1. Ca2ZnTe3 in P-3m1: LDA lowest q = 0 optical phonon frequency ν_opt (minus sign if imaginary) 59.89 cm^-1
2. rhombohedral Mg₂Ga₂O₅ in R3m, rhombohedral: LDA average volume per atom 11 Å³ per atom
3. rhombohedral BeCdHg₃S₅ in R3m, rhombohedral: r2SCAN average volume per atom 23 Å³ per atom
4. orthorhombic Mg₂HfTiAg₈ in Immm, orthorhombic: r2SCAN theoretical density 8.976 g/cc, mean distance to the closest neighbouring atom 2.825 Å, lattice constant a 4.859 Å, unit-cell parameter b 8.866 Å, lattice parameter c 9.773 Å, average bond length from Ti to its 10 closest atoms 2.846 Å
5. tetragonal Ba₂CuO₂F₂ in I4/mmm, tetragonal: SevenNet-l3i5 (machine-learned potential) enthalpy of formation -2.6 eV/atom
6. monoclinic K₂RbSc₃S₆ in Cm, monoclinic: WC (remark: doubtful) average electron effective mass 0.80 mₑ
7. rhombohedral GaAlAsSb in R3m, rhombohedral, +4.5% shear deformation between [112̄0] and [0001]: PET-OMat-S (machine-learned potential) lowest q = 0 optical phonon frequency ν_opt (minus sign if imaginary) 37.47 cm^-1
8. orthorhombic Ta₃MoAsP₃ in Amm2, orthorhombic: PET-OMAD-S (machine-learned potential) (remark: without LO-TO splitting) maximum zone-center phonon frequency (no LO-TO splitting) 395 cm^-1
9. tetragonal CdLaCuGa₂ in I4̄m2, tetragonal: r2SCAN theoretical density 7.379 g/cc, mean distance to the closest neighbouring atom 2.705 Å, lattice constant a 4.364 Å, lattice parameter c 10.74 Å, ⟨d⟩ from the Cd site to its 4 NNs 2.616 Å
10. tetragonal CdZr₂Al in P4/mmm, tetragonal: PET-OMAD-S (machine-learned potential) GH 48.71 GPa, modulus of elasticity (Hill average) 125.0 GPa, elastic constant C11 139.3 GPa, elastic constant C12 78.60 GPa, elastic constant C13 71.25 GPa, elastic constant C33 144.8 GPa
11. rhombohedral AuCrSe₂ in R3m, rhombohedral: PBEsol total magnetic moment per atom 0.7 μB/atom
12. scheelite lutetium niobate: AM05 direction-averaged hole mass mh (harmonic mean) 1.971 mₑ
13. trigonal Ga₃NPAs in P3m1, trigonal, at 15 GPa: HSE06 calculated energy gap 0.0 eV
14. monoclinic Cs₂AcLaS₄ in P2/m, monoclinic: PBEsol K0 39 GPa
15. rhombohedral Sc₂Co₃Ir in R3̄m, rhombohedral: HSE06 calculated energy gap 0.0 eV
16. rhombohedral Cs₄BeSb₂ in R3̄m, rhombohedral: r2SCAN (remark: without LO-TO splitting) maximum zone-center phonon frequency (no LO-TO splitting) 708 cm^-1
17. cubic Tl₄SbBi₃ in P4̄3m, cubic, lattice fixed to that of In₄SbBi₃: LDA calculated energy gap 0.0 eV
18. monoclinic Hg₂MgSTe₂ in Cm, monoclinic: r2SCAN enthalpy of formation -0.5 eV/atom
19. cubic TaMoNiAl in F4̄3m, cubic: PBEsol elastic constant C44 75.01 GPa, Poisson's ratio (Hill) 0.337, longitudinal sound velocity vl (polycrystalline) 5.332 km s⁻¹, isotropic aggregate VS 2.642 km s⁻¹, Debye temperature from elastic constants 362.5 K
20. CsAuS in Cmcm: GW (G0W0 from r²SCAN) calculated direct gap Eg,dir 3.297 eV
21. tetragonal InSn in P4/mmm, tetragonal, uniaxial [100] strain of -1%: LDA calculated energy gap 0.0 eV; vs experimental value: unstrained InSn (phase not stated): band gap 0 eV (a metal, no gap)
22. W4V2CN5 in P3m1, on the lattice of Nb4V2CN5: PBEsol N(E) within ~0.4 eV of EF 0.514 states/eV per atom
23. monoclinic SrCuBiTe₃ in P2₁/m, monoclinic, lattice fixed to that of BaCuBiTe₃: HSE06 calculated energy gap 1.2 eV
24. ScZr4TaSi4 in P4/m: PET-OMat-S (machine-learned potential) enthalpy of formation -0.8 eV/atom
25. AuScS2 in R-3m: HSE06+BSE binding energy Eb of the lowest-energy direct exciton 0.190 eV, real part of the complex refractive index at 589 nm with excitonic effects 3.014
26. Al4NP3 in P3m1: MACE-MPA-0 (machine-learned potential) GH 41.88 GPa, modulus of elasticity (Hill average) 110.5 GPa, elastic constant C11 150.1 GPa, elastic constant C12 73.35 GPa, elastic constant C13 67.02 GPa, elastic constant C33 206.2 GPa
27. orthorhombic Nb₂ZnGa₅ in Cmmm, orthorhombic, lattice fixed to that of Hf₂ZnGa₅: r2SCAN N(E) within ~0.2 eV of EF 0.276 states/eV per atom
28. cubic Rb₂LiBiCl₆ in Fm3̄m, cubic: GW (G0W0 from r²SCAN) calculated energy gap 5.8 eV
29. InSb-IV in Cmcm, +2.4% uniaxial strain along [001], other dimensions held: r2SCAN N(E) within ~0.4 eV of EF 0.384 states/eV per atom, uniaxial tensile stress (negative in compression) 0.778 GPa
30. CsBaP in P4/nmm: PBEsol elastic constant C13 10.31 GPa, elastic constant C33 34.00 GPa, elastic constant C44 4.89 GPa, Poisson's ratio (Hill) 0.323, longitudinal sound velocity vl (polycrystalline) 2.728 km s⁻¹, isotropic aggregate VS 1.395 km s⁻¹
31. La5AgS8 in F-43m: HSE06 calculated energy gap 3.1 eV
32. Y3ScP4 in Pm-3m: vdW-DF3-opt1 enthalpy of formation -1.7 eV/atom